DFT results

Task: estimate the HSE06-D3(BJ)//r2SCAN+rVV10 result for the etch step (*O)2Si(CH3)2 + HF(g) + H2O(g) → (*O)SiF(CH3)2 + *OH + H2O(g) (HF breaking the Si-O back bond, with H2O as the proton's relay) on amorphous SiO2 slab with 4.1 Si-bound CH3 groups per nm² of surface (at the Si that starts bonded to O at 1.64, O at 1.65, C at 1.84 and C at 1.85 Å, whose 1.65 Å bond breaks, 1.45 nm² cell) (remark: not checked against measurements; a better way to the gas may need less; may include the release of crowding strain; one patch of a glass that a learned potential made; one site of one small amorphous model).
Answer: desorption energy of the gas-phase product 0.18 eV